Calculated properties

Q: What does DFT-LDA give for Ba2LaRh (P4/nmm) (remark: doubtful: it includes the strain energy of another functional's geometry)?
A: The formation energy from the elements is -0.26 eV/atom.

Task: estimate the hybrid DFT (HSE06) result for Cs2 Na4 Rb2 S1 Se3 (#107).
Answer: formation energy from the elements -1.18 eV/atom

Q: What does SCAN give for Cs1 F1 S2 Th1 (#11) (remark: doubtful: it includes the strain energy of another functional's geometry)?
A: The formation energy from the elements is -2.63 eV/atom.

Q: What does r2SCAN+SOC give for B2 W3 (#127) (remark: doubtful: it includes the strain energy of another functional's geometry)?
A: The formation energy from the elements is -0.26 eV/atom.

Task: estimate the PET-OMAD-S (machine-learned potential) result for CaPd2SiP (I4mm).
Answer: formation energy from the elements -0.92 eV/atom

Task: estimate the PET-MAD-S 1.6 (machine-learned potential) result for Hg3 Te4 Zn1 (#31).
Answer: formation energy from the elements -0.30 eV/atom

Q: What does PET-OMat-S (machine-learned potential) give for Sc2HfZr5N8 (I4/mmm)?
A: The formation energy from the elements is -1.89 eV/atom.

Q: What does N12 give for Al4 Co1 Ge2 Y2 (#139)?
A: The formation energy from the elements is -0.70 eV/atom.